{"compound": "(011)-oriented Ba3SrSb2O9 surface", "space_group": "P-1", "method": "r²SCAN", "remark": "perhaps lowered by a distortion", "surface energy per unit area [J m⁻²]": 1.03}
{"compound": "AgZn2BO4", "space_group": "I-42m", "method": "r2SCAN+rVV10", "formation energy [eV/atom]": -1.67}
{"compound": "chernovite-(Y) (yttrium arsenate)", "system": "Ni_i defect", "method": "r²SCAN", "binding energy of a single interstitial Ni atom [eV]": -2.85, "volume occupied by a single inserted Ni atom [Å^3]": 7.3, "change in the cell's net magnetic moment due to a single nickel interstitial [Bohr magnetons]": 0.00}
{"compound": "Mn3In2F8", "space_group": "C2/m", "method": "r2SCAN+U+rVV10", "elongation of the Wulff shape": 1.1, "Wulff shape flatness": 3.84, "Wulff area fraction of the main facet family [%]": 63, "area-weighted mean surface energy from the Wulff construction [J m⁻²]": 0.20, "sphericity of the equilibrium crystal shape": 0.69}